Simulation summary

At the r2SCAN meta-GGA level, RhSnSbO6 (space group P42nm) shows a m_h* (ab plane) of 5.4 m_0.

At the r2SCAN meta-GGA level, LuO6PaSr2 (space group P21/c, monoclinic) shows a hole effective mass along b of 1.3 m_0, a hole band mass in a direction inclined at 8° to [100] of 1.5 m_0 and a hole mass 8° off the ab-plane normal of 2.0 m_0.

At the r2SCAN meta-GGA level, CaBiO3 (space group R3) shows a m_h* (ab plane) of 2.5 m_0 and a c-axis hole mass m_h,c of 1.1 m_0.

According to r2SCAN meta-GGA, TlAg2AsO4 (space group I-42m) has a m_h* (ab plane) of 1.2 m_0 and a c-axis hole mass m_h,c of 2.2 m_0.

According to r2SCAN meta-GGA, LiO4PZn (space group R3, rhombohedral) has a m_h* (ab plane) of 9.3 m_0 and a c-axis hole mass m_h,c of 22 m_0.

According to r2SCAN meta-GGA, BiScO3 (space group Pcca) has a hole effective mass along b of 0.91 m_0, a m_h* along a of 1.3 m_0 and a c-axis hole mass m_h,c of 3.8 m_0.

According to r2SCAN+U, CrO3W (space group P21/c, monoclinic) has a hole effective mass along b of 6.2 m_0 and a m_h* (2° from c) of 27 m_0.

According to r2SCAN meta-GGA, Cu3LaS3 (space group R-3, rhombohedral) has a m_h* (ab plane) of 0.72 m_0 and a c-axis hole mass m_h,c of 1.8 m_0.

According to r2SCAN+rVV10, ErI6In2K (space group R3, rhombohedral) has a m_h* (ab plane) of 0.94 m_0 and a c-axis hole mass m_h,c of 3.3 m_0.

At the r2SCAN+rVV10 level, Cs2NdTbTe4 (space group P-3m1, trigonal) shows a m_h* (ab plane) of 0.46 m_0.

At the r2SCAN+rVV10 level, C12H40As2Mn3N8S8 (space group P-1, triclinic) shows a hole effective mass along b of 44 m_0.

According to r2SCAN meta-GGA, Cs2Ga2O7Sb2 (space group P-3m1, trigonal) has a m_h* (ab plane) of 14 m_0 and a c-axis hole mass m_h,c of 21 m_0.